{"formula": "tetragonal CdZr3(110) surface", "sg": "P4/mmm, #123", "xc": "DFT (r2SCAN)", "γ_surf [J m-2]": 1.62}
{"formula": "orthorhombic GaAgSiS4", "sg": "I222, #23", "xc": "HSEsol", "volume per atom [A^3/atom]": 22.7}
{"formula": "trigonal Fe4BaO7", "sg": "P312, #149", "xc": "DFT (r2SCAN)", "net magnetization [μ_B/atom]": 0.00}
{"formula": "orthorhombic Ti2EuNaO6", "sg": "Pmc2_1, #26", "xc": "DFT (r2SCAN)", "site magnetic moment (max.) [Bohr magnetons]": 5.98, "magnetization [T]": 0.62, "energy of the lowest non-ferromagnetic order relative to the ferromagnetic state [meV per magnetic atom]": 0.0}
{"formula": "triclinic Al2BaSiTe6", "sg": "P1, #1", "xc": "HSEsol", "formation energy from the elements [eV/atom]": -0.74}
{"formula": "cubic Be2NaB", "sg": "Fm-3m, #225", "xc": "DFT (r2SCAN)", "net magnetization [μ_B/atom]": 0.00}
{"formula": "tetragonal W2CrO6", "sg": "P4_2/mnm, #136", "xc": "r²SCAN+U", "crystal density [g cm⁻³]": 8.63}
{"formula": "triclinic CaSrSi2N4", "sg": "P-1, #2", "xc": "hybrid DFT (HSE06)", "computed lowest direct bandgap [eV]": 4.90}